Calculated properties

* PdAl [#198], O at a vacancy of Pd near Pd on Al's site: r²SCAN (remark: another form has nearly the same energy) distance from the O defect atom to the nearest Pd site of the perfect lattice 1.26 Å